Calculated properties

## SnGeO4 (Pmn2_1), +4.5% axial strain along [100] at fixed cross-section
DFT (PBEsol) results
electron effective mass: 0.14 m_0

## GeSi9 (Cm)
GFN1-xTB (tight binding) results
remark: doubtful
electron effective mass: 0.37 m_0

## TiSiC2 (P6_3mc)
DFT (PBE) results
remark: doubtful
electron effective mass: 0.78 m_0

## GaLaO3 (Imma), +1.5% axial strain along [001] at fixed cross-section
PBE+D3 results
electron effective mass: 0.39 m_0